PET-OMat-S (machine-learned potential) gives Pt₂KSe₃ (R3̄m, No. 166) an isotropic average of the lattice thermal conductivity tensor at 300 K of 2.087 W/mK, a basal-plane (⊥ c) lattice thermal conductivity at T = 300 K of 2.875 W/mK, a lattice thermal conductivity in the c direction at 300 K of 0.512 W/mK and a mean κ_lat of the monoisotopic crystal at T = 300 K of 2.137 W/mK.

PET-OMat-S (machine-learned potential) predicts that rhombohedral AlBiO₃ (R3c, No. 161) has an isotropic average of the lattice thermal conductivity tensor at 300 K of 3.734 W/mK, a basal-plane (⊥ c) lattice thermal conductivity at T = 300 K of 3.263 W/mK, a lattice thermal conductivity in the c direction at 300 K of 4.674 W/mK and a mean κ_lat of the monoisotopic crystal at T = 300 K of 3.734 W/mK.

PBEsol gives Mg4CdZnO6 (P-3m1) (-0.8% uniaxial strain along [0001]) (remark: doubtful: the result may have an error that comes from the set-up or the analysis) an isotropic average of the lattice thermal conductivity tensor at 300 K of 8.724 W/mK, a lattice thermal conductivity in the c direction at 300 K of 5.164 W/mK and a mean κ_lat of the monoisotopic crystal at T = 300 K of 8.984 W/mK.

PET-OMat-S+D3(BJ) (machine-learned potential) gives Ga2AlP3 (I-4m2) (at 6 GPa) an isotropic average of the lattice thermal conductivity tensor at 300 K of 46.58 W/mK, a basal-plane (⊥ c) lattice thermal conductivity at T = 300 K of 50.49 W/mK and a mean κ_lat of the monoisotopic crystal at T = 300 K of 47.97 W/mK.

PET-MAD-S 1.6 (machine-learned potential) gives CdSiPAs (I2₁2₁2₁, No. 24) an isotropic average of the lattice thermal conductivity tensor at 300 K of 8.565 W/mK and a mean κ_lat of the monoisotopic crystal at T = 300 K of 8.718 W/mK.

PBEsol predicts that NbNaO₂ (P6₃/mmc, No. 194) has an isotropic average of the lattice thermal conductivity tensor at 300 K of 29.59 W/mK, a basal-plane (⊥ c) lattice thermal conductivity at T = 300 K of 40.49 W/mK, a lattice thermal conductivity in the c direction at 300 K of 7.786 W/mK and a mean κ_lat of the monoisotopic crystal at T = 300 K of 29.60 W/mK.

PET-OMAD-S (machine-learned potential) predicts that MgZnO2 (I41/amd) (at 5 GPa) has an isotropic average of the lattice thermal conductivity tensor at 300 K of 15.36 W/mK, a basal-plane (⊥ c) lattice thermal conductivity at T = 300 K of 15.15 W/mK, a lattice thermal conductivity in the c direction at 300 K of 15.78 W/mK and a mean κ_lat of the monoisotopic crystal at T = 300 K of 15.60 W/mK.

PET-OMAD-S (machine-learned potential) gives SnGeSi₄ (I4̄m2, No. 119) (+3.6% shear strain between [110] and [001]) an isotropic average of the lattice thermal conductivity tensor at 300 K of 26.86 W/mK, a basal-plane (⊥ c) lattice thermal conductivity at T = 300 K of 31.14 W/mK, a lattice thermal conductivity in the c direction at 300 K of 18.30 W/mK and a mean κ_lat of the monoisotopic crystal at T = 300 K of 29.41 W/mK.